Computed values

compound	space group	case	method	result
BaZn2As2	-	(101) film, about 12 Å thick (on the ordered crystal's own axes), with P for the outermost As	PBEsol	mean nearest-neighbour distance 2.617 angstrom; separation of the outermost nuclei along the surface normal 10.37 angstrom; distance from a substituted site to the nearest host atom in the film 2.338 angstrom
zirconium	-	(101̄1) surface slab, around 10 angstroms thick, outermost zirconium swapped out for hafnium	PBE	mean nearest-neighbour distance 3.059 angstrom; separation of the outermost nuclei along the surface normal 7.503 angstrom; distance from a substituted site to the nearest host atom in the film 3.048 angstrom
TiMnAsSb (112̄0)	P3m1	film 7.5 angstroms in thickness	PBE	mean nearest-neighbour distance 2.545 angstrom; film thickness (nucleus to nucleus) 6.289 angstrom; closest atom–atom distance 2.483 angstrom
intermetallic Ni₂InBi (100)	Pmn2₁	film 6.0 angstroms in thickness	PBEsol	mean nearest-neighbour distance 2.546 angstrom; film thickness (nucleus to nucleus) 4.528 angstrom; closest atom–atom distance 2.457 angstrom
SnCdI₃Br	Cm	atomically thin sheet, layer count 2	rev-vdW-DF2	mean nearest-neighbour distance 2.965 angstrom; separation of the outermost nuclei along the surface normal 10.61 angstrom; average layer-to-layer distance 6.862 angstrom
molybdenum monocarbide (110)	F4̄3m	film 9.9 angstroms in thickness	PBEsol	mean nearest-neighbour distance 1.979 angstrom; film thickness (nucleus to nucleus) 8.525 angstrom; closest atom–atom distance 1.920 angstrom
antimony arsenide	-	(112̄0) surface slab, around 10 angstroms thick, outermost antimony swapped out for phosphorus	LDA	mean nearest-neighbour distance 2.433 angstrom; separation of the outermost nuclei along the surface normal 7.713 angstrom; distance from a substituted site to the nearest host atom in the film 2.226 angstrom
HfTiSi2	Pmn21	(100) surface, 5.5 Å film	PBEsol	mean nearest-neighbour distance 2.476 angstrom; film thickness (nucleus to nucleus) 3.922 angstrom; closest atom–atom distance 2.383 angstrom
TaZrS₂Se₂	Pm	atomically thin sheet, layer count 2	r2SCAN+D3(BJ)	mean nearest-neighbour distance 2.530 angstrom; separation of the outermost nuclei along the surface normal 9.198 angstrom; average layer-to-layer distance 6.074 angstrom
gallium nitride (112̄0)	-	film 14.3 angstroms in thickness	PBEsol	mean nearest-neighbour distance 1.913 angstrom; film thickness (nucleus to nucleus) 12.76 angstrom; closest atom–atom distance 1.836 angstrom
NbMoAs₂ (niobium molybdenum arsenide)	P6̄m2	(112̄0) surface plane, film 6.3 angstroms in thickness	PBEsol	mean nearest-neighbour distance 2.440 angstrom; film thickness (nucleus to nucleus) 5.216 angstrom; closest atom–atom distance 2.318 angstrom
Cd₂ZnS₃ (cadmium zinc sulfide)	C2	(100) surface plane, film 12.0 angstroms in thickness	PBEsol	mean nearest-neighbour distance 2.360 angstrom; film thickness (nucleus to nucleus) 10.45 angstrom; closest atom–atom distance 2.256 angstrom
SnMg₂SiN₄ (100)	I4̄	film 7.1 angstroms in thickness	PBEsol	mean nearest-neighbour distance 1.855 angstrom; film thickness (nucleus to nucleus) 6.341 angstrom; closest atom–atom distance 1.708 angstrom
rock-salt zirconium nitride (001)	-	film 15.9 angstroms in thickness	PBEsol	mean nearest-neighbour distance 2.234 angstrom; film thickness (nucleus to nucleus) 13.75 angstrom; closest atom–atom distance 2.143 angstrom
In₂TeSe	Cm	atomically thin sheet, layer count 2	r2SCAN+D3(BJ)	mean nearest-neighbour distance 2.700 angstrom; separation of the outermost nuclei along the surface normal 14.48 angstrom; average layer-to-layer distance 8.769 angstrom
TiVO4	Pc	(010) surface, 13.7 Å film	PBEsol	mean nearest-neighbour distance 1.836 angstrom; film thickness (nucleus to nucleus) 13.28 angstrom; closest atom–atom distance 1.730 angstrom
PdZnAl4	I422	(100) surface, 12.4 Å film	PBE	mean nearest-neighbour distance 2.568 angstrom; film thickness (nucleus to nucleus) 10.62 angstrom; closest atom–atom distance 2.511 angstrom
LaCo₂Ge (lanthanum cobalt germanide)	R3̄m	(112̄0) surface plane, film 8.1 angstroms in thickness	LDA	mean nearest-neighbour distance 2.395 angstrom; film thickness (nucleus to nucleus) 6.460 angstrom; closest atom–atom distance 2.307 angstrom
Ti2CuAl	Pmmm	(110) surface, 9.3 Å film	PBE	mean nearest-neighbour distance 2.679 angstrom; film thickness (nucleus to nucleus) 7.299 angstrom; closest atom–atom distance 2.650 angstrom
Ta₂V₃Si (tantalum vanadium silicide)	P6₃/mmc	(101̄0) surface plane, film 8.6 angstroms in thickness	PBE	mean nearest-neighbour distance 2.539 angstrom; film thickness (nucleus to nucleus) 7.342 angstrom; closest atom–atom distance 2.139 angstrom
BaFe2OS2	Pmmn	(100) surface, 5.8 Å film	PBEsol	mean nearest-neighbour distance 2.081 angstrom; film thickness (nucleus to nucleus) 4.021 angstrom; closest atom–atom distance 1.802 angstrom
GaAlO₃ (gallium aluminum oxide)	R3̄	(0001) surface plane, film 8.9 angstroms in thickness	PBE	mean nearest-neighbour distance 1.870 angstrom; film thickness (nucleus to nucleus) 6.972 angstrom; closest atom–atom distance 1.790 angstrom
monoclinic CoGe	C2/m	(100) surface, 17.0 Å film	PBEsol	mean nearest-neighbour distance 2.355 angstrom; film thickness (nucleus to nucleus) 15.76 angstrom; closest atom–atom distance 2.282 angstrom
intermetallic NiCuZn₂ (110)	Pmmm	film 10.4 angstroms in thickness	PBEsol	mean nearest-neighbour distance 2.489 angstrom; film thickness (nucleus to nucleus) 8.559 angstrom; closest atom–atom distance 2.429 angstrom